First-principles data

Compound, Symmetry, Case, Theory, Remark, Critical defect concentration for a 10% drop in κL at room temperature [cm^-3], Critical defect concentration for a 50% drop in κL at room temperature [cm^-3]
ZnInGaO4, R3m, "As on O's site, ordered model, (1 Ga + 3 Zn)-coordinated O site, charge -1, no free-carrier scattering, averaged over directions", r2SCAN + T-matrix and Boltzmann transport, "this method missed its lab check on dopants that give free carriers; the defect's scattering is probably a little low; the change in the bonds probably reaches beyond the atoms calculated; the real, disordered material conducts heat much less well", 1.7e+19, 4.5e+20